Simulation summary

r2SCAN meta-GGA gives a Ga atom (bonded to 5 O; 3.85 Å from the defect) at an O vacancy holding one H (charge +1; as H on metal; the missing O was bonded to 1 In and 2 Ga; nearest metals Ga at 1.8 Å, Ga at 2.2 Å, In at 3.3 Å, In at 3.4 Å and Ga at 3.5 Å) in a-In–Ga–Zn–O with cation ratio In:Ga:Zn = 1:2:1 (remark: not checked against measurements; a learned potential made the glass; without the cell's charged background, about 0.2 eV higher per unit of positive charge; with the core hole its sign may differ) an initial-state Ga 1s core-level shift (CLS) from the mean Ga binding energy in the defect-free film of -0.20 eV and a Ga 1s binding energy shift without final-state effects, relative to the same atom in the absence of the defect of 0.28 eV. r2SCAN meta-GGA gives a Ga atom (bonded to 4 O; 2.88 Å from the defect) at an O vacancy holding one H (charge +1; as H on metal; the missing O was bonded to 2 Ga and 1 Zn; nearest metals Ga at 1.8 Å, Ga at 2.2 Å, Zn at 2.4 Å, Ga at 2.9 Å and Ga at 3.1 Å) in amorphous Ga-Zn oxide (Ga:Zn = 5:1) (remark: not checked against measurements; a learned potential made the glass; without the cell's charged background, about 0.2 eV higher per unit of positive charge; with the core hole its sign may differ) an initial-state Ga 1s core-level shift (CLS) from the mean Ga binding energy in the defect-free film of 0.32 eV and a Ga 1s binding energy shift without final-state effects, relative to the same atom in the absence of the defect of 0.06 eV.